Computed values

Nb3Mo2WB6 (C2) by DFT-r2SCAN -> density 9.194 g/cm³, mean distance to the nearest neighbour 2.111 Å, lattice constant a 7.028 Å, lattice constant b 8.596 Å, lattice constant c 4.490 Å, β of the conventional cell 106.7 °
Fe$_2$InGe (iron indium germanide) (Fm-3m, cubic) by DFT-PBEsol (remark: not the ground state) -> density 9.071 g/cm³, mean distance to the nearest neighbour 2.610 Å, lattice constant a 6.028 Å, mean distance from the In site to its 8 nearest neighbours 2.610 Å
AsMgSbSn (R3m, rhombohedral) by DFT-r2SCAN -> density 4.559 g/cm³, mean distance to the nearest neighbour 2.645 Å, lattice constant a 4.433 Å, lattice constant c 21.81 Å, mean distance from the Mg site to its 4 nearest neighbours 2.693 Å
GeIn$_2$O$_6$Zn (R-3, rhombohedral) by DFT-r2SCAN -> density 6.958 g/cm³, mean distance to the nearest neighbour 1.960 Å, lattice constant a 5.343 Å, lattice constant c 13.43 Å, mean distance from the Ge site to its 6 nearest neighbours 1.903 Å
SrGaTlS$_4$ (strontium gallium thallium sulfide) (P4/nbm, tetragonal) by DFT-r2SCAN -> density 4.638 g/cm³, mean distance to the nearest neighbour 2.489 Å, lattice constant a 7.467 Å, lattice constant c 6.292 Å, mean distance from the Tl site to its 4 nearest neighbours 2.511 Å
ordered AuMg$_{0.5}$Zn$_{0.5}$ (P4/mmm, tetragonal) by DFT-r2SCAN -> density 12.16 g/cm³, mean distance to the nearest neighbour 2.758 Å, lattice constant a 3.218 Å, lattice constant c 6.376 Å, mean distance from the Mg site to its 12 nearest neighbours 2.949 Å
BaPt$_4$Ga intermetallic (F-43m, cubic) by DFT-r2SCAN -> density 14.13 g/cm³, mean distance to the nearest neighbour 2.880 Å, lattice constant a 7.743 Å, mean distance from the Ga site to its 16 nearest neighbours 3.244 Å
InScMo2O8 (P-3m1) by DFT-r2SCAN -> density 3.726 g/cm³, mean distance to the nearest neighbour 1.881 Å, lattice constant a 5.818 Å, lattice constant c 7.293 Å, mean distance from the Sc site to its 6 nearest neighbours 2.089 Å
OsGaTl (I4mm) by DFT-r2SCAN -> density 14.36 g/cm³, mean distance to the nearest neighbour 2.647 Å, lattice constant a 3.306 Å
MgHf$_2$O$_5$ (magnesium hafnium oxide) (Cmcm, orthorhombic) by DFT-r2SCAN -> density 7.233 g/cm³, mean distance to the nearest neighbour 2.015 Å, lattice constant a 3.953 Å, lattice constant b 10.30 Å, lattice constant c 10.41 Å, mean distance from Hf to its 6 nearest neighbours 2.091 Å
Pd$_2$AuIn$_3$ intermetallic (P-3m1, trigonal) by DFT-r2SCAN -> density 11.38 g/cm³, mean distance to the nearest neighbour 2.803 Å, lattice constant a 4.664 Å, lattice constant c 5.842 Å, mean distance from the Au site to its 8 nearest neighbours 2.880 Å
ordered Zr$_{0.5}$Ti$_{1.5}$Pd (Amm2, orthorhombic) by DFT-r2SCAN -> density 7.287 g/cm³, mean distance to the nearest neighbour 2.751 Å, lattice constant a 4.463 Å, lattice constant b 4.467 Å, lattice constant c 10.23 Å, mean distance from Zr to its 14 nearest neighbours 3.011 Å
ordered Al$_{0.5}$In$_{0.5}$P$_{0.75}$As$_{0.25}$ (P3m1, trigonal) by DFT-HSE06 -> density 3.963 g/cm³, mean distance to the nearest neighbour 2.455 Å, lattice constant a 4.049 Å, lattice constant c 13.32 Å, mean distance from the In site to its 4 nearest neighbours 2.525 Å
K3Rh3Te5Se (Cm) by DFT-HSE06 -> density 5.840 g/cm³, mean distance to the nearest neighbour 2.817 Å, lattice constant a 7.000 Å, lattice constant b 12.13 Å, lattice constant c 8.007 Å, β of the conventional cell 107.0 °
ordered TiPdNiIn$_{0.5}$Al$_{0.5}$ (P-4m2, tetragonal) by DFT-r2SCAN -> density 8.106 g/cm³, mean distance to the nearest neighbour 2.628 Å, lattice constant a 4.286 Å, lattice constant c 6.333 Å, mean distance from the Ni site to its 13 nearest neighbours 2.797 Å
Pb$_3$SnSe$_4$ (lead tin selenide) (C2/m, monoclinic) by DFT-r2SCAN -> density 7.578 g/cm³, mean distance to the nearest neighbour 3.046 Å, lattice constant a 14.40 Å, lattice constant b 4.341 Å, lattice constant c 7.519 Å, β of the conventional cell 100.0 °
CuYTe$_2$ (copper yttrium telluride) (R3m, rhombohedral) by DFT-r2SCAN -> density 5.041 g/cm³, mean distance to the nearest neighbour 2.757 Å, lattice constant a 4.450 Å, lattice constant c 23.49 Å, mean distance from the Y site to its 4 nearest neighbours 2.943 Å
BaSr$_2$MgAg$_2$ intermetallic (I4mm, tetragonal) by DFT-r2SCAN -> density 4.571 g/cm³, mean distance to the nearest neighbour 3.446 Å, lattice constant a 5.678 Å, lattice constant c 24.91 Å, mean distance from Ba to its 13 nearest neighbours 3.710 Å, mean distance from Sr to its 13 nearest neighbours 3.696 Å
GeMoSiZr (Pmm2, orthorhombic) by DFT-PBEsol -> density 7.189 g/cm³, mean distance to the nearest neighbour 2.629 Å, lattice constant a 3.066 Å, lattice constant b 8.158 Å, lattice constant c 5.318 Å, mean distance from the Zr site to its 12 nearest neighbours 2.949 Å
Cd5SnS5Te (P3m1) by DFT-PBEsol -> density 6.153 g/cm³, mean distance to the nearest neighbour 2.758 Å, lattice constant a 3.911 Å, lattice constant c 19.73 Å, mean distance from the Cd site to its first shell of neighbours 2.741 Å
Sr2Cu2Al (Immm) by DFT-PBEsol -> density 4.574 g/cm³, mean distance to the nearest neighbour 2.792 Å, lattice constant a 4.319 Å, lattice constant b 5.840 Å, lattice constant c 9.480 Å, mean distance from the Cu site to its 10 nearest neighbours 3.029 Å
ordered In$_{0.5}$Al$_{0.5}$As$_{0.5}$P$_{0.5}$ (P222$_1$, orthorhombic) by DFT-r2SCAN -> density 4.252 g/cm³, mean distance to the nearest neighbour 2.456 Å, lattice constant a 5.781 Å, lattice constant b 5.793 Å, lattice constant c 5.778 Å, mean distance from the P site to its 4 nearest neighbours 2.480 Å
SrO (strontium oxide) (P4/nmm, tetragonal) by r2SCAN+rVV10 -> density 5.334 g/cm³, mean distance to the nearest neighbour 2.444 Å, mean distance from Sr to its 4 nearest neighbours 2.444 Å; vs experiment: SrO (rock salt, Fm-3m): density 4.99 g/cm³ (300 K, X-ray density)
CaZnGe (calcium zinc germanide) (P4/nmm, tetragonal) by DFT-r2SCAN -> density 4.704 g/cm³, mean distance to the nearest neighbour 2.786 Å, lattice constant a 4.248 Å, lattice constant c 6.969 Å, mean distance from the Ge site to its 4 nearest neighbours 2.639 Å
CdTa$_2$O$_6$ (cadmium tantalum oxide) (Imm2, orthorhombic) by DFT-r2SCAN -> density 8.196 g/cm³, mean distance to the nearest neighbour 1.980 Å, lattice constant a 5.599 Å, lattice constant b 7.662 Å, lattice constant c 5.387 Å, mean distance from the Cd site to its 5 nearest neighbours 2.300 Å
Zr$_3$CoAu$_5$Al$_3$ intermetallic (Imm2, orthorhombic) by DFT-r2SCAN -> density 11.17 g/cm³, mean distance to the nearest neighbour 2.601 Å, lattice constant a 4.577 Å, lattice constant b 13.86 Å, lattice constant c 6.552 Å, mean distance from the Co site to its 14 nearest neighbours 3.013 Å
AlO (aluminum oxide) (Imm2, orthorhombic) by DFT-PBEsol -> density 2.441 g/cm³, mean distance to the nearest neighbour 1.811 Å, lattice constant a 2.948 Å, lattice constant b 8.281 Å, lattice constant c 4.789 Å, mean distance from the Al site to its 3 nearest neighbours 1.815 Å
Pt$_5$Tl intermetallic (Cmmm, orthorhombic) by DFT-r2SCAN -> density 20.08 g/cm³, mean distance to the nearest neighbour 2.792 Å, lattice constant a 4.093 Å, lattice constant b 12.07 Å, lattice constant c 3.950 Å, mean distance from the Tl site to its 12 nearest neighbours 2.860 Å
Ti3V3Al2C4 (P-3m1) by DFT-r2SCAN -> density 4.688 g/cm³, mean distance to the nearest neighbour 2.169 Å, lattice constant a 2.994 Å, lattice constant c 18.18 Å, mean distance from the V site to its first shell of neighbours 2.059 Å
MgZn7SSe7 (P3m1) by DFT-r2SCAN -> density 4.863 g/cm³, mean distance to the nearest neighbour 2.439 Å, lattice constant a 3.998 Å, lattice constant c 26.32 Å, mean distance from the Zn site to its 4 nearest neighbours 2.445 Å
Mg$_2$AgAu$_4$ intermetallic (I4/mmm, tetragonal) by DFT-r2SCAN -> density 11.94 g/cm³, mean distance to the nearest neighbour 2.852 Å, lattice constant a 5.704 Å, lattice constant c 8.077 Å, mean distance from the Ag site to its 12 nearest neighbours 2.853 Å
Ca$_3$AgMg$_2$ intermetallic (P4/mmm, tetragonal) by DFT-r2SCAN -> density 2.635 g/cm³, mean distance to the nearest neighbour 3.316 Å, lattice constant a 3.820 Å, lattice constant c 11.95 Å, mean distance from the Mg site to its 14 nearest neighbours 3.622 Å